Relaxed structures from a DFT study of interstitial F near the interface of amorphous HfO2 on amorphous In3GaZn2O8

They can include metastable forms and reference structures, such as a clean host or a free molecule. Learned potentials proposed many of the starting structures, and made any amorphous part.

A periodic cell (FGa10Hf40In30O160Zn20, charge -1), relaxed in r2SCAN:
261
Lattice="11 0 0 0 11 0 0 0 26.6804" pbc="T T T"
F 6.444 7.474 0.022
O 7.894 1.018 0.099
In 1.811 9.097 0.13
O 4.504 5.58 0.434
O 4.332 0.262 0.712
Ga 0.94 4.021 0.741
O 3.624 8.205 0.833
O 10.519 5.426 0.895
In 9.698 1.852 0.973
Zn 5.143 1.98 1.009
O 0.425 7.756 1.072
O 6.845 9.662 1.26
O 7.094 5.425 1.609
In 2.21 0.901 1.697
In 9.932 9.4 1.766
O 0.956 10.179 1.817
O 0.709 2.489 1.858
O 1.99 5.042 1.949
Zn 7.016 7.608 1.924
In 4.818 9.632 2.042
Zn 7.26 0.411 2.104
In 3.759 6.485 2.16
O 8.897 7.576 2.275
O 9.235 0.273 2.436
O 3.667 2.286 2.43
O 6.491 2.347 2.441
In 8.971 5.236 2.396
Ga 0.787 6.433 2.384
Zn 5.975 4.183 2.523
O 9.235 3.148 2.79
O 5.346 7.707 2.95
O 3.19 10.508 3.143
Zn 3.045 3.829 3.344
O 2.154 7.34 3.266
O 4.639 5.049 3.562
O 5.874 10.849 3.56
O 10.629 5.808 3.672
Zn 4.335 1.026 3.849
In 1.676 9.262 3.792
Zn 7.756 2.391 3.937
O 10.506 9.177 3.949
In 0.04 3.442 4.023
O 7.964 5.646 4.292
O 0.654 1.403 4.365
In 10.011 0.161 4.525
In 9.27 7.454 4.519
In 5.791 6.611 4.764
O 1.903 3.972 4.851
O 7.303 8.129 4.945
O 8.086 0.711 4.959
In 6.67 9.995 5.322
O 3.545 1.453 5.508
O 7.082 3.096 5.648
O 9.829 3.704 5.698
O 3.887 6.922 5.815
Ga 8.128 4.655 5.865
O 1.922 9.198 5.88
In 1.565 1.312 6.25
In 2.64 5.282 6.276
O 6.325 5.46 6.387
O 4.782 9.749 6.378
O 9.915 7.935 6.47
O 10.72 0.067 6.561
Ga 3.439 8.477 6.668
Ga 4.282 0.467 6.885
Zn 5.507 3.585 6.854
In 7.673 1.465 6.952
Zn 0.304 9.188 6.954
O 7.5 10.396 7.212
O 5.609 1.592 7.428
O 3.829 4.195 7.531
O 8.775 5.344 7.502
O 1.023 5.585 7.495
In 10.569 4.035 7.704
O 2.743 0.388 7.866
Ga 9.133 7.117 7.877
O 0.865 2.341 7.961
O 9.096 2.341 8.119
Zn 6.513 6.012 8.184
O 3.02 8.115 8.48
In 10.35 0.595 8.582
O 7.55 7.622 8.726
O 6.367 4.033 8.814
O 0.545 9.748 8.877
Zn 1.395 6.723 9.019
In 7.049 9.734 9.1
O 10.37 7.058 9.255
Zn 5.439 1.353 9.434
Zn 2.11 2.081 9.409
In 2.647 9.979 9.476
In 4.367 4.456 9.567
O 4.939 10.429 9.594
O 7.299 1.165 9.739
O 9.093 10.053 9.74
In 8.046 3.35 9.779
O 10.058 4.272 9.823
O 5.366 6.393 9.759
O 3.998 2.459 9.918
O 2.697 5.665 10.197
Ga 10.52 8.802 10.267
O 10.458 1.253 10.53
In 3.779 7.389 10.631
O 2.294 0.548 10.76
Ga 9.795 5.946 10.777
O 1.261 7.894 10.755
In 7.005 7.094 11.042
O 6.587 9.11 11.131
O 1.653 3.044 11.195
O 8.001 5.289 11.165
In 8.581 0.583 11.274
O 9.157 7.694 11.334
In 10.618 3.085 11.649
O 3.478 9.18 11.551
Ga 5.106 10.163 11.563
O 8.501 2.715 11.792
Zn 0.764 0.409 11.884
In 3.551 1.979 11.969
O 4.039 4.109 12.099
In 2.041 4.884 12.081
O 10.824 9.71 12.073
O 5.415 0.927 12.226
O 10.867 5.29 12.179
O 5.238 6.837 12.443
In 1.352 8.35 12.792
Zn 8.087 4.271 12.911
O 8.046 10.685 13.029
In 9.126 8.81 13.116
O 10.785 1.526 13.166
Ga 4.983 5.18 13.215
O 2.246 6.499 13.446
O 2.579 1.022 13.576
O 5.167 9.879 13.628
O 6.403 4.177 13.75
O 1.194 3.914 13.942
O 10.67 7.583 13.939
Zn 5.805 8.056 13.912
O 7.658 7.645 13.951
Hf 6.333 0.443 14.192
Zn 3.361 10.393 14.345
O 9.252 4.657 14.397
Hf 0.065 5.664 14.398
Zn 9.747 0.742 14.69
Hf 1.157 2.06 14.712
O 2.238 8.797 14.686
O 5.185 1.973 15.048
O 4.322 5.331 14.969
O 0.444 10.953 15.347
O 8.04 0.447 15.378
Hf 3.098 6.974 15.367
Zn 8.294 6.723 15.483
O 4.864 8.001 15.611
O 10.393 2.43 15.691
Hf 5.818 3.922 15.721
O 1.505 5.857 15.96
O 5.791 10.789 16.124
O 2.435 2.446 16.245
O 7.487 2.827 16.338
O 6.975 5.459 16.335
O 10.005 5.995 16.266
O 3.062 10.795 16.277
Hf 9.25 3.925 16.409
Hf 1.326 9.765 16.632
Hf 4.314 1.263 16.821
O 7.627 7.972 16.956
Hf 5.79 8.951 17.131
Hf 7.772 0.954 17.303
O 4.693 3.427 17.318
O 2.513 7.866 17.281
O 10.794 8.325 17.342
O 0.089 4.106 17.613
O 9.472 10.72 17.606
Hf 0.62 6.45 17.728
Hf 1.961 3.351 17.949
O 8.584 4.642 18.21
O 5.915 1.289 18.295
O 9.175 2.069 18.319
Hf 7.051 6.034 18.301
O 5.279 7.366 18.329
Hf 9.012 8.837 18.254
O 7.207 10.05 18.443
O 1.239 10.709 18.427
O 4.471 9.888 18.453
O 3.347 1.918 18.676
O 2.158 5.197 18.772
Hf 10.436 0.566 19.232
O 0.849 2.147 19.154
Hf 3.551 8.11 19.238
O 5.958 4.844 19.338
Hf 5.223 3.029 19.433
O 8.318 7.215 19.416
Hf 10.003 3.683 19.457
O 10.615 5.838 19.497
O 1.408 7.682 19.631
O 9.942 9.527 19.934
Hf 2.481 0.643 20.039
Hf 5.889 10.703 19.974
O 6.771 2.414 20.515
O 2.696 9.651 20.578
O 4.479 0.954 20.747
Hf 1.455 5.822 20.713
O 3.576 6.653 20.69
O 9.786 1.952 20.783
O 8.669 4.486 20.754
O 5.112 8.99 20.776
O 0.631 0.164 20.966
O 0.491 4.01 21.038
O 4.233 3.67 21.122
Hf 9.227 6.364 21.104
Hf 0.636 9.053 21.119
O 7.308 10.654 21.325
O 2.307 1.87 21.69
O 0.003 7.051 21.76
Hf 7.463 3.43 22.026
O 7.925 7.617 22.026
Hf 0.354 2.134 22.054
Hf 4.348 5.443 22.205
O 6.38 5.162 22.362
Hf 3.893 8.979 22.36
O 2.231 5.746 22.606
O 1.913 8.543 22.641
Hf 8.164 9.532 22.634
Hf 4.144 2.067 22.669
O 10.141 9.478 22.737
O 8.876 5.41 23.079
O 4.231 10.729 23.164
O 6.111 2.366 23.257
O 4.727 7.345 23.27
O 8.687 2.73 23.535
O 3.971 4.004 23.606
O 0.489 0.668 23.681
Hf 7.27 6.543 23.748
O 0.384 3.228 23.773
Hf 1.616 7.046 24.03
O 7.373 8.541 24.274
O 8.434 10.858 24.32
O 3.214 1.686 24.466
Hf 9.73 4.246 24.604
Hf 10.361 10.305 24.692
O 5.771 5.738 24.942
O 0.069 5.948 24.861
Hf 7.232 2.047 25.023
O 2.968 8.708 24.971
O 5.965 0.489 25.231
Hf 1.168 1.863 25.211
O 2.929 6.111 25.204
O 0.35 8.495 25.167
Hf 4.016 10.831 25.252
O 8.49 6.222 25.466
Hf 3.981 4.258 25.595
O 5.274 9.244 25.591
Hf 4.535 7.359 25.681
O 8.181 3.667 25.843
Hf 7.17 9.903 25.902
O 5.57 3.065 26.126
O 2.145 0.152 26.19
O 10.698 0.636 26.155
O 10.732 3.18 26.191
Hf 10.109 7.099 26.23
O 2.327 3.364 26.312
Zn 6.898 5.053 26.426
O 9.201 9.1 26.392

A periodic cell (FGa10Hf40In30O160Zn20, charge +2, net moment 1 μB), relaxed in r2SCAN:
261
Lattice="11 0 0 0 11 0 0 0 26.6804" pbc="T T T"
O 5.244 3.447 0.111
O 4.121 5.795 0.249
In 1.678 9.305 0.29
O 4.932 0.033 0.486
Ga 0.824 4.11 0.75
O 3.426 8.279 0.698
In 9.415 1.995 0.894
O 10.554 5.47 0.942
Zn 4.832 1.823 1.097
O 8.065 3.7 1.124
O 0.307 7.894 1.164
F 6.59 5.724 1.373
O 7.483 9.726 1.439
O 8.782 7.313 1.624
Zn 6.9 7.786 1.62
In 9.636 9.472 1.763
O 0.665 10.309 1.903
O 0.366 2.762 1.979
O 1.951 5.108 1.969
In 4.634 9.592 1.988
Zn 5.869 3.981 2.104
In 3.624 6.573 2.161
In 8.81 5.266 2.337
Zn 7.158 0.407 2.365
O 9.175 0.521 2.446
In 1.614 1.099 2.357
O 3.388 2.199 2.425
Ga 0.681 6.481 2.373
O 6.151 2.143 2.677
O 5.28 7.73 2.798
O 3.007 10.507 3.022
O 9.009 3.268 3.218
Zn 3.056 3.9 3.298
O 4.69 5.021 3.293
O 2.043 7.391 3.274
O 5.705 10.647 3.536
O 10.481 5.918 3.661
In 1.454 9.27 3.749
Zn 4.286 0.974 3.815
O 10.207 9.169 3.883
Zn 7.485 2.448 4.069
In 10.967 3.59 4.077
O 7.844 5.652 4.235
O 0.615 1.37 4.297
In 9.839 0.228 4.505
In 5.76 6.556 4.625
In 9.204 7.41 4.64
O 1.883 4.01 4.793
O 7.251 8.124 4.765
O 7.886 0.684 4.972
In 6.578 9.922 5.342
O 3.449 1.355 5.47
O 3.802 6.905 5.627
O 9.792 3.764 5.745
O 7.035 3.119 5.819
O 1.805 9.292 5.792
Ga 8.059 4.689 5.892
In 1.503 1.167 6.252
In 2.599 5.284 6.275
O 4.699 9.702 6.34
O 6.29 5.555 6.369
O 10.613 0.068 6.496
O 9.851 7.925 6.543
Ga 3.325 8.449 6.519
Ga 4.21 0.412 6.873
Zn 5.471 3.597 6.931
In 7.588 1.4 7.04
Zn 0.249 9.184 6.966
O 7.426 10.321 7.223
O 5.516 1.55 7.424
O 3.804 4.246 7.549
O 8.746 5.317 7.533
O 0.992 5.545 7.506
In 10.557 4.003 7.736
O 2.703 0.311 7.899
O 0.831 2.266 7.944
Ga 9.126 7.058 7.958
O 9.063 2.324 8.12
Zn 6.354 6.07 8.188
O 2.85 8.075 8.27
In 10.306 0.588 8.567
O 6.308 4.089 8.836
O 7.522 7.563 8.784
O 0.476 9.766 8.846
Zn 1.462 6.733 8.992
In 7.003 9.66 9.115
O 10.405 7.027 9.297
Zn 5.373 1.273 9.417
Zn 2.131 1.938 9.353
In 2.624 9.793 9.505
In 4.303 4.468 9.6
O 4.937 10.343 9.632
O 7.25 1.181 9.686
O 9.042 10.027 9.739
In 7.993 3.366 9.77
O 10.036 4.245 9.835
O 5.265 6.442 9.84
O 3.977 2.44 9.891
Ga 10.501 8.8 10.248
O 2.635 5.651 10.272
O 10.418 1.195 10.533
O 2.315 0.444 10.739
O 1.349 8.042 10.697
Ga 9.8 5.91 10.807
In 7.004 7.064 11.015
In 3.749 7.221 11.089
In 8.495 0.549 11.235
O 1.655 2.945 11.221
O 8.005 5.258 11.209
O 6.667 9.109 11.213
O 9.167 7.659 11.337
In 10.598 3.032 11.59
Ga 5.144 10.117 11.592
O 3.533 9.153 11.683
Zn 0.747 0.371 11.806
O 8.48 2.671 11.771
In 3.579 1.913 11.918
O 4.067 4.069 12.104
In 2.035 4.776 12.136
O 10.81 9.685 12.095
O 5.455 0.89 12.243
O 10.871 5.225 12.208
O 5.375 6.774 12.545
In 1.34 8.332 12.788
Zn 8.064 4.189 12.921
In 9.135 8.772 13.1
O 8.158 10.731 13.091
O 10.836 1.516 13.16
O 2.552 6.578 13.242
Ga 4.999 5.11 13.262
O 2.666 0.971 13.574
O 5.248 9.862 13.693
O 6.415 4.116 13.823
O 10.705 7.473 13.886
O 1.244 3.889 13.995
Zn 5.866 8.039 13.991
O 7.718 7.682 14.062
Hf 6.361 0.455 14.227
Zn 3.42 10.31 14.334
O 9.271 4.442 14.433
Hf 10.995 5.558 14.407
Zn 9.725 0.638 14.528
Hf 1.264 1.956 14.644
O 2.199 8.785 14.697
O 4.331 5.317 15.008
O 5.191 1.955 15.105
Hf 3.128 6.991 15.342
O 0.455 0.036 15.412
O 8.073 0.491 15.41
O 10.341 2.456 15.583
Zn 8.306 6.784 15.59
O 4.878 7.997 15.673
Hf 5.797 3.913 15.781
O 1.492 5.913 15.866
O 2.44 2.359 16.23
O 5.853 10.78 16.176
O 9.974 5.968 16.255
O 3.11 10.72 16.273
O 7.431 2.818 16.432
O 7.043 5.413 16.391
Hf 9.158 3.933 16.515
Hf 1.358 9.748 16.662
Hf 4.331 1.202 16.853
O 7.628 7.964 17.054
Hf 5.802 8.963 17.198
Hf 7.789 0.938 17.323
O 2.499 7.858 17.301
O 4.604 3.452 17.353
O 10.798 8.312 17.366
O 0.149 4.119 17.557
Hf 0.66 6.449 17.679
O 9.479 10.703 17.67
Hf 2.057 3.346 17.9
O 9.326 2.137 18.116
O 5.934 1.286 18.301
O 8.627 4.688 18.289
Hf 9.04 8.825 18.344
Hf 7.058 6.064 18.36
O 5.3 7.4 18.418
O 4.493 9.923 18.524
O 7.229 10.044 18.526
O 1.314 10.676 18.463
O 3.373 1.884 18.674
O 2.194 5.209 18.726
O 0.926 2.16 19.106
Hf 10.524 0.578 19.195
Hf 3.578 8.169 19.331
Hf 5.245 3.01 19.418
Hf 10.109 3.69 19.427
O 5.98 4.844 19.368
O 10.704 5.867 19.511
O 8.36 7.196 19.485
O 1.471 7.715 19.732
O 10.02 9.484 19.999
Hf 5.93 10.718 20.049
Hf 2.522 0.692 20.104
O 6.866 2.434 20.435
O 9.831 1.94 20.623
O 3.628 6.622 20.65
O 4.54 1.058 20.727
Hf 1.553 5.774 20.658
O 2.73 9.707 20.716
O 8.77 4.487 20.754
O 5.119 9.062 20.915
O 0.643 0.19 20.99
O 0.511 3.986 21.045
O 4.275 3.688 21.1
Hf 9.326 6.335 21.138
Hf 0.716 9.08 21.181
O 7.357 10.661 21.41
O 2.297 1.927 21.733
Hf 7.535 3.429 21.948
O 0.141 6.943 21.911
Hf 0.282 2.12 22.084
Hf 4.456 5.494 22.144
O 8.009 7.559 22.065
O 6.457 5.147 22.396
Hf 4.16 2.162 22.626
O 2.325 5.641 22.558
Hf 3.919 9.117 22.563
Hf 8.24 9.459 22.627
O 1.983 8.539 22.801
O 10.258 9.358 22.778
O 4.072 0.048 23.084
O 9.038 2.534 23.136
O 8.929 5.395 23.081
O 6.22 2.27 23.154
O 4.849 7.308 23.272
O 4.134 4.073 23.578
O 0.621 0.67 23.709
O 0.511 3.243 23.799
Hf 7.297 6.517 23.802
Hf 1.36 6.86 23.818
O 8.653 10.827 24.202
O 7.327 8.57 24.259
Hf 7.581 1.584 24.53
Hf 9.795 4.167 24.473
O 3.404 1.976 24.668
Hf 10.56 10.226 24.679
O 6.132 0.119 24.847
O 3.809 9.144 24.758
O 10.95 5.905 24.901
O 5.814 5.764 25.099
O 2.864 6.201 25.081
Hf 4.106 0.09 25.197
O 7.974 3.473 25.16
O 0.612 8.464 25.233
Hf 1.154 1.861 25.303
Hf 3.836 4.218 25.527
O 8.416 6.158 25.55
Hf 4.569 7.405 25.52
Hf 7.315 9.878 26.019
O 2.282 0.193 26.206
O 10.745 0.61 26.164
O 10.591 3.167 26.164
O 9.307 9.122 26.199
O 2.151 3.48 26.312
Zn 7.009 4.664 26.305
Hf 10.026 7.098 26.354
O 7.879 0.95 26.497
O 6.015 8.353 26.56

A periodic cell (FGa10Hf40In30O160Zn20, charge +3), relaxed in r2SCAN:
261
Lattice="11 0 0 0 11 0 0 0 26.6804" pbc="T T T"
O 5.259 3.388 0.064
O 4.338 5.843 0.324
In 1.658 9.339 0.274
O 5 10.992 0.487
Ga 0.808 4.1 0.747
O 3.413 8.332 0.714
In 9.598 1.775 0.79
O 10.517 5.468 0.907
Zn 4.798 1.781 1.054
O 0.29 7.892 1.151
F 6.907 5.408 1.365
O 7.458 9.697 1.43
Zn 6.876 7.745 1.538
O 8.759 7.349 1.602
In 9.61 9.437 1.779
O 8.621 3.345 1.898
O 0.654 10.302 1.926
O 0.394 2.758 2.016
Zn 5.627 4.003 2.017
O 1.927 5.103 1.963
In 4.662 9.586 2.007
In 3.621 6.578 2.092
Zn 7.149 0.471 2.162
In 1.66 1.079 2.309
O 3.412 2.212 2.434
In 8.864 5.379 2.35
Ga 0.699 6.498 2.36
O 9.172 0.475 2.451
O 6.165 2.199 2.579
O 5.33 7.694 2.764
O 3.025 10.503 3.035
O 8.927 3.137 3.345
Zn 3.024 3.912 3.299
O 4.657 5.044 3.322
O 2.063 7.393 3.265
O 5.742 10.701 3.509
O 10.502 5.918 3.66
In 1.45 9.27 3.739
Zn 4.265 0.952 3.826
O 10.194 9.157 3.9
Zn 7.27 2.327 4.117
In 0.012 3.549 4.075
O 7.88 5.647 4.245
O 0.638 1.35 4.287
In 9.834 0.242 4.495
In 5.749 6.547 4.616
In 9.202 7.426 4.682
O 1.899 4.02 4.825
O 7.23 8.088 4.868
O 7.887 0.675 5.033
In 6.574 9.932 5.316
O 3.47 1.395 5.485
O 3.821 6.929 5.642
O 9.829 3.746 5.735
O 1.803 9.326 5.781
O 7.058 3.102 5.86
Ga 8.111 4.657 5.867
In 1.513 1.155 6.24
In 2.627 5.309 6.277
O 4.688 9.739 6.314
O 6.267 5.497 6.366
O 10.604 0.087 6.501
Ga 3.322 8.482 6.508
O 9.879 7.93 6.562
Ga 4.224 0.441 6.885
Zn 5.5 3.612 6.935
Zn 0.256 9.21 6.968
In 7.608 1.367 7.107
O 7.373 10.305 7.236
O 5.519 1.598 7.447
O 8.755 5.327 7.5
O 1.029 5.552 7.532
O 3.837 4.256 7.552
In 10.576 4.007 7.732
O 2.709 0.321 7.901
O 0.853 2.278 7.934
Ga 9.125 7.062 7.957
O 9.091 2.337 8.135
Zn 6.358 6.075 8.186
O 2.829 8.089 8.25
In 10.353 0.613 8.585
O 6.312 4.106 8.835
O 7.522 7.554 8.781
O 0.482 9.78 8.85
Zn 1.452 6.757 9.016
In 6.998 9.651 9.129
Zn 2.142 1.94 9.347
O 10.404 7.04 9.291
Zn 5.384 1.29 9.455
In 2.635 9.793 9.502
In 4.312 4.477 9.626
O 4.935 10.366 9.622
O 7.266 1.211 9.665
O 9.04 10.059 9.738
In 8.007 3.404 9.763
O 10.048 4.27 9.823
O 5.27 6.445 9.848
O 3.974 2.449 9.899
O 2.628 5.664 10.261
Ga 10.496 8.835 10.255
O 10.456 1.203 10.564
O 2.3 0.455 10.715
O 1.316 8.026 10.682
Ga 9.806 5.941 10.805
In 7.007 7.075 11.039
In 3.766 7.199 11.138
In 8.511 0.582 11.238
O 1.648 2.948 11.222
O 8.016 5.279 11.192
O 6.635 9.111 11.201
O 9.173 7.698 11.337
In 10.592 3.063 11.602
O 3.502 9.158 11.624
Ga 5.118 10.125 11.594
O 8.48 2.701 11.754
Zn 0.808 0.434 11.896
In 3.568 1.937 11.94
O 4.064 4.092 12.08
In 2.026 4.788 12.136
O 10.853 9.719 12.084
O 5.428 0.901 12.224
O 10.872 5.253 12.191
O 5.399 6.773 12.559
In 1.355 8.346 12.786
Zn 8.043 4.216 12.913
In 9.158 8.815 13.117
O 8.117 10.736 13.063
O 10.768 1.512 13.165
O 2.592 6.597 13.186
Ga 4.992 5.109 13.272
O 2.527 0.945 13.498
O 5.202 9.869 13.667
O 6.391 4.08 13.8
O 10.716 7.507 13.876
O 1.203 3.903 13.967
O 7.732 7.702 14.044
Zn 5.882 8.064 13.994
Hf 6.348 0.441 14.232
Zn 3.37 10.353 14.327
O 9.206 4.572 14.411
Hf 10.975 5.591 14.395
Zn 9.722 0.689 14.634
Hf 1.176 1.997 14.707
O 2.228 8.769 14.682
O 4.314 5.297 15.003
O 5.171 1.934 15.081
O 8.055 0.408 15.422
Hf 3.141 6.996 15.352
O 0.456 10.958 15.368
O 10.367 2.4 15.621
Zn 8.287 6.731 15.556
O 4.899 7.984 15.664
Hf 5.798 3.898 15.776
O 1.485 5.921 15.832
O 2.446 2.368 16.209
O 5.826 10.764 16.162
O 9.982 5.955 16.265
O 3.092 10.733 16.261
O 7.459 2.796 16.379
Hf 9.217 3.875 16.438
O 6.98 5.43 16.37
Hf 1.349 9.736 16.66
Hf 4.332 1.193 16.848
O 7.639 7.949 17.031
Hf 5.813 8.946 17.193
Hf 7.79 0.924 17.336
O 4.62 3.412 17.344
O 2.513 7.836 17.282
O 10.806 8.3 17.356
O 0.149 4.088 17.545
Hf 0.663 6.437 17.661
O 9.489 10.696 17.661
Hf 2.045 3.323 17.901
O 9.264 2.103 18.203
O 8.632 4.654 18.231
O 5.94 1.275 18.307
Hf 7.063 6.051 18.33
Hf 9.045 8.815 18.318
O 5.313 7.381 18.412
O 4.489 9.905 18.505
O 7.229 10.033 18.505
O 1.3 10.666 18.461
O 3.362 1.865 18.665
O 2.192 5.187 18.704
O 0.907 2.142 19.107
Hf 10.505 0.561 19.22
O 6.005 4.799 19.321
Hf 3.595 8.143 19.338
Hf 5.229 2.986 19.435
Hf 10.094 3.67 19.421
O 10.691 5.851 19.478
O 8.364 7.183 19.462
O 1.478 7.701 19.704
O 10.008 9.48 19.991
Hf 5.911 10.7 20.03
Hf 2.518 0.663 20.089
O 6.842 2.443 20.476
Hf 1.542 5.769 20.637
O 4.538 1.052 20.716
O 9.841 1.935 20.676
O 8.753 4.484 20.729
O 3.623 6.59 20.653
O 2.731 9.686 20.702
O 5.11 9.041 20.893
O 0.654 0.173 20.993
O 0.511 3.982 21.023
O 4.292 3.696 21.135
Hf 9.309 6.336 21.115
Hf 0.715 9.06 21.161
O 7.355 10.684 21.367
O 2.314 1.922 21.711
O 0.114 6.956 21.863
Hf 7.504 3.484 21.966
O 8.027 7.595 22.045
Hf 0.329 2.131 22.069
Hf 4.402 5.494 22.213
O 6.42 5.197 22.355
O 2.272 5.618 22.535
Hf 4.159 2.162 22.646
Hf 3.913 9.114 22.555
Hf 8.236 9.507 22.6
O 1.968 8.536 22.788
O 10.25 9.374 22.764
O 4.149 0.029 23.075
O 8.857 5.366 23.087
O 6.211 2.357 23.238
O 8.939 2.599 23.226
O 4.84 7.354 23.252
O 0.635 0.667 23.711
O 4.073 4.062 23.651
O 0.48 3.246 23.79
Hf 7.249 6.588 23.753
Hf 1.358 6.858 23.81
O 7.305 8.637 24.212
O 8.643 10.889 24.196
Hf 9.772 4.167 24.497
Hf 7.564 1.644 24.595
O 3.294 1.875 24.588
Hf 10.544 10.224 24.638
O 3.737 9.159 24.785
O 6.127 0.17 24.872
O 10.909 5.916 24.876
O 5.744 5.789 24.978
O 2.81 6.262 25.047
Hf 4.106 0.075 25.199
O 0.592 8.482 25.229
Hf 1.23 1.871 25.271
O 8.086 3.43 25.478
O 8.357 6.229 25.522
Hf 3.827 4.385 25.614
Hf 4.496 7.408 25.578
Hf 7.296 9.874 25.999
Zn 6.863 4.719 26.132
O 10.83 0.553 26.168
O 10.662 3.128 26.167
O 9.291 9.137 26.178
O 2.187 3.503 26.328
Hf 10.009 7.12 26.31
O 2.352 0.273 26.359
O 6.036 8.323 26.512
O 7.886 0.906 26.568
